GGA-PBEsol run on Ta2VN3 (space group Immm, orthorhombic) finished: magnetic moment per atom = 0.14 μB per atom
GGA-PBEsol run on CsCuCl3 (space group P63/mmc, hexagonal) (remark: doubtful) finished: magnetic moment per atom = 0.20 μB per atom